With r²SCAN with spin–orbit coupling, we obtain for Cs2PbCl6 (Fm-3m, no. 225) an intrinsic S at 900 K of -689 μV/K.